Computed values

When substitutional Br on the S site in freestanding 1T-ZrS2 monolayer is calculated with dielectric-dependent range-separated hybrid r²SCAN, the most stable charge with Fermi level in mid gap is 1 e, the highest stable charge is 1 e and the lowest stable charge is 0.00 e.
When substitutional Co on the Hf site in freestanding 1T-HfS2 monolayer is calculated with dielectric-dependent range-separated hybrid r²SCAN (remark: a charge is only barely stable), the most stable charge with Fermi level in mid gap is -1 e, the highest stable charge is 2 e and the lowest stable charge is -2 e.
We ran rev-vdW-DF2 on Fe adatom on free-standing monolayer 2H-WS2 and found that its most stable charge with Fermi level in mid gap is 0.00 e.
We ran r²SCAN+rVV10 on an adatom of H on the Se face on free-standing monolayer MoSSe (Janus 2H) and found that its most stable charge with Fermi level in mid gap is 0.00 e.
When P-for-S substitution in suspended single-layer SnS with puckered (phosphorene-like) structure is calculated with r²SCAN+rVV10, the most stable charge with Fermi level in mid gap is -1 e.
We ran HSE on substitutional F on the S site in freestanding 1T-SnS2 monolayer and found that its most stable charge with Fermi level in mid gap is 1 e, its highest stable charge is 1 e and its lowest stable charge is -1 e.
When a vacancy on an outer site of S in free-standing monolayer TiS3 is calculated with rev-vdW-DF2, the most stable charge with Fermi level in mid gap is 0.00 e.
We ran r²SCAN+rVV10 on NO at an selenium site in freestanding monolayer 2H-WSe2 and found that its most stable charge with Fermi level in mid gap is 0.00 e.
We ran rev-vdW-DF2 on Na_In point defect in suspended monolayer InSe (remark: a further charge may be stable) and found that its most stable charge with Fermi level in mid gap is 0.00 e.
We ran dielectric-dependent range-separated hybrid r²SCAN on Ti on Se's site in free-standing monolayer 1T-PtSe2 and found that its most stable charge with Fermi level in mid gap is 0.00 e, its highest stable charge is 1 e and its lowest stable charge is -1 e.
When C on Sb's site in free-standing monolayer antimonene (buckled honeycomb) is calculated with r²SCAN+rVV10, the most stable charge with Fermi level in mid gap is 0.00 e.
We ran dielectric-dependent range-separated hybrid r²SCAN on Ta on Mo's site beside an adatom of H in free-standing monolayer 2H-MoSe2 and found that its most stable charge with Fermi level in mid gap is 0.00 e, its highest stable charge is 0.00 e and its lowest stable charge is -1 e.
When Pd_Mo point defect in suspended monolayer 2H-MoTe2 is calculated with dielectric-dependent range-separated hybrid r²SCAN, the most stable charge with Fermi level in mid gap is 0.00 e, the highest stable charge is 1 e and the lowest stable charge is -1 e.
We ran rev-vdW-DF2 on O on Se's site in free-standing monolayer SnSe (puckered) and found that its most stable charge with Fermi level in mid gap is 0.00 e.
When the S vacancy in free-standing monolayer 2H-MoS2 under 4% biaxial tensile strain is calculated with rev-vdW-DF2, the most stable charge with Fermi level in mid gap is 0.00 e.
We ran HSE on substitutional Hf on the Zr site in freestanding 1T-ZrSe2 monolayer and found that its most stable charge with Fermi level in mid gap is 0.00 e and its only stable charge is 0.00 e.
We ran dielectric-dependent range-separated hybrid r²SCAN on F_ads on free-standing monolayer puckered GeS and found that its most stable charge with Fermi level in mid gap is -1 e, its highest stable charge is 1 e and its lowest stable charge is -1 e.
We ran r²SCAN+rVV10 on As_N in free-standing monolayer h-BN and found that its most stable charge with Fermi level in mid gap is 0.00 e.
We ran r²SCAN+rVV10 on Cl replacing one P atom in isolated phosphorene and found that its most stable charge with Fermi level in mid gap is 0.00 e.
When a vacancy of Se beside a vacancy of Se across the layer in free-standing monolayer GeSe (puckered) is calculated with dielectric-dependent range-separated hybrid r²SCAN (remark: a charge is only barely stable), the most stable charge with Fermi level in mid gap is 0.00 e, the highest stable charge is 1 e and the lowest stable charge is -2 e.
When gold adatom on a single layer of GaTe in vacuum, with no substrate is calculated with HSE, the most stable charge with Fermi level in mid gap is 0.00 e, the highest stable charge is 1 e and the lowest stable charge is -1 e.
When Cl_Se substitutional impurity in unsupported Janus monolayer WSSe with 2H structure is calculated with dielectric-dependent range-separated hybrid r²SCAN (remark: a further charge may be stable), the most stable charge with Fermi level in mid gap is 1 e, the highest stable charge is 1 e and the lowest stable charge is -1 e.
We ran dielectric-dependent range-separated hybrid r²SCAN on an isolated O adatom on a free-standing β-As monolayer and found that its most stable charge with Fermi level in mid gap is 0.00 e and its only stable charge is 0.00 e.